Simulation summary

1. c-Si, complex formed by As on a lattice site and a Si vacancy, charge 0, spin 1/2, about Cs symmetry, nucleus: Si with 4 Si at 2.36 Å, 5.91 Å from the atom with the most spin: PBEsol on HSE06 geometries (remark: the isotropic part lacks core polarization) ²⁹Si Fermi contact term -13.8 MHz, b(²⁹Si) (A∥ = a + 2b) -1.77 MHz